First-principles data

CsF2IPb (space group #47) | DFT (PBE) | formation energy -2.1 eV/atom
NaYPb2O6 (space group P4/mmm) | SevenNet-l3i5 (machine-learned potential) | formation energy -1.4 eV/atom
SbNbAs2Br2 (space group P-6m2) | PBE+D3(BJ) | formation energy -0.2 eV/atom
Pb2SnTiO6 (space group Pmm2) | DFT (PBEsol) | formation energy -1.9 eV/atom
CoIrSi4 (space group #123) | PET-OMat-S (machine-learned potential) | formation energy -0.5 eV/atom
ordered Zr0.5Ti0.5Si0.75Ge0.25 (space group #6) | MACE-MPA-0 (machine-learned potential) | formation energy -0.8 eV/atom
CoFe4Ni3 (space group #139) | DFT (PBEsol) | formation energy 0.0 eV/atom
CaSiV (space group #129) | MACE-MPA-0 (machine-learned potential) | formation energy -0.3 eV/atom
AlGa3In2P6 (space group #156) | PBE+D3(BJ) | formation energy -0.3 eV/atom
Al2FeMnPt4 (space group #166) | PET-OMat-S (machine-learned potential) | formation energy -0.6 eV/atom
Cd2InVO6 (space group C2/m) | DFT (PBEsol) | formation energy -1.6 eV/atom
ordered WS0.75SeTe0.25 (space group #156) | PET-OMat-S+D3(BJ) (machine-learned potential) | formation energy -0.6 eV/atom
Pb3SeTe2 (space group #156) | DFT (PBE) | formation energy -0.3 eV/atom
AlCo4Si4 (space group #123) | DFT (PBE) | formation energy -0.2 eV/atom
WTaNbC3 (space group P3m1) | DFT-LDA | formation energy -0.4 eV/atom
CuSn2ZnO4 (space group P4mm) | DFT-LDA (remark: doubtful: it includes the strain energy of another functional's geometry) | formation energy -1.1 eV/atom
ordered KGeBr1.5I1.5 (space group #8) | LAK (remark: doubtful: it includes the strain energy of another functional's geometry) | formation energy -1.1 eV/atom
O9Pb3Sn2Zr (space group #99) | DFT (r2SCAN) (remark: doubtful: it includes the strain energy of another functional's geometry) | formation energy -2.0 eV/atom
ordered InP0.5As0.5 (space group #156) | r²SCAN+D3(BJ) (remark: doubtful: it includes the strain energy of another functional's geometry) | formation energy -0.4 eV/atom
chalcopyrite copper gallium diselenide | DFT (PBEsol) | formation energy -0.5 eV/atom; vs experiment: formation enthalpy = -316.6 kJ/mol
Ba2O6SnZr (space group #123) | DFT (PBE) (remark: doubtful: it includes the strain energy of another functional's geometry) | formation energy -2.8 eV/atom
LiO6PTe (space group #74) | DFT (r2SCAN) | formation energy -1.6 eV/atom
Pb2HfSnS6 (space group Pmm2) | PET-OMat-S (machine-learned potential) | formation energy -0.7 eV/atom
PdCu7 (space group Pmm2) | PW91 (remark: doubtful: it includes the strain energy of another functional's geometry) | formation energy 0.0 eV/atom
ordered Mg0.5Zn0.5HF (space group #65) | PET-MAD-S 1.6+D3(BJ) (machine-learned potential) | formation energy -1.7 eV/atom
Zn2HfSiO6 (space group R3) | DFT (PBE) | formation energy -2.3 eV/atom
Ti4InAlN2 (space group P-6m2) | DFT-LDA (remark: doubtful: it includes the strain energy of another functional's geometry) | formation energy -1.3 eV/atom
MgO2Sn (space group #129) | DFT (r2SCAN) (remark: doubtful: it includes the strain energy of another functional's geometry) | formation energy -2.0 eV/atom
Al3Ru3Ta2 (space group #47) | PBE+rVV10L | formation energy -0.4 eV/atom
Cu5O4Tl3 (space group #5) | LAK (remark: doubtful: it includes the strain energy of another functional's geometry) | formation energy -0.7 eV/atom
AuInV4Se8 (space group F-43m) | MACE-MPA-0 (machine-learned potential) | formation energy -0.6 eV/atom
BiFS2Sr (space group #129) | PBE+D3(BJ) | formation energy -1.9 eV/atom